Computed values

Calculations on VCrCo6 in P-6m2 with r2SCAN yield a magnetic moment on the vanadium atom of -1.33 μ_B and a magnetic moment on the chromium atom of -2.57 μ_B.

With r2SCAN, we obtain for WFeNiIr in I-4m2 a magnetic moment on the tungsten atom of -0.23 μ_B, a magnetic moment on the iron atom of 2.78 μ_B, a magnetic moment on the nickel atom of 0.18 μ_B and a magnetic moment on the iridium atom of 0.13 μ_B.

Calculations on Tl3CeY2Se6 in C2/m with r2SCAN+rVV10 yield a magnetic moment on the cerium atom of 1.01 μ_B.

Calculations on CsMnMoCl6 in P312 with r2SCAN+U+rVV10 yield a magnetic moment on the manganese atom of 4.51 μ_B, a magnetic moment on the molybdenum atom of 2.16 μ_B and a magnetic moment on the chlorine atom of 0.03 μ_B.

With r2SCAN, we obtain for MnNi4Pt5 in Pmmm a magnetic moment on the manganese atom of -3.94 μ_B.

Calculations on Gd2YN3 in P-3m1 with r2SCAN yield a magnetic moment on the gadolinium atom of 6.92 μ_B.

Calculations on Fr2Np2S5 in Cmce with r2SCAN+rVV10 yield a magnetic moment on the neptunium atom of 2.97 μ_B.

Calculations on La4RuPd in C2/c with r2SCAN yield a magnetic moment on the ruthenium atom of 0.05 μ_B.

Calculations on Cs2Pu2Cl7 in Cmmm with r2SCAN+rVV10 yield a magnetic moment on the plutonium atom of 5.16 μ_B.

Calculations on USnO in P4/nmm with r2SCAN yield a magnetic moment on the uranium atom of 2.10 μ_B and a magnetic moment on the oxygen atom of -0.05 μ_B.

Calculations on NaCa2PuF8 in I4/mmm with r2SCAN+U yield a magnetic moment on the plutonium atom of 4.45 μ_B.

Calculations on Tl2Zn3RhF12 in C2/m with r2SCAN yield a magnetic moment on the rhodium atom of 0.57 μ_B.